First-principles data

C4H4N6O4 [P21/c] was studied in r2SCAN+rVV10, where its electron DOS effective mass equals 4.3 m₀, its conduction-band effective DOS at 300 K equals 2.3e+20 per cm³, its energy separation to the next conduction band equals 0.00 eV, its m_h* equals 3.2 m₀, its hole DOS effective mass equals 4.1 m₀ and its 300 K effective density of valence-band states N_V equals 2.1e+20 per cm³.